| Compound | Space group | Case | Method | Result |
|---|---|---|---|---|
| KICl2 | R-3m | gap: HSE06, wavelength: 589, thickness: 500 | PBE with independent particles and HSE06's gap, at 589 nm | optical constant n at 589 nm 1.81; 589 nm birefringence 0.784 |
| tetragonal NbBO₄ | I4₁/amd | - | r2SCAN with independent particles and HSE06's gap, at 589 nm | optical constant n at 589 nm 2.30 |
| rhombohedral yttrium orthoscandate | R3c | - | r2SCAN with independent particles and HSE06's gap, at 589 nm | optical constant n at 589 nm 2.00 |